With r2SCAN on HSE06 geometries, we obtain for a complex of a substitutional P impurity at the Si site and a vacant Si site in beta-SiC (3C polytype, charge -1, spin 1, about Cs symmetry, nucleus: C with 3 Si at 1.82 to 1.83 Å, 3.32 Å from the atom with the most spin) a net spin on the atom (in its Voronoi cell) of 0.512 electrons.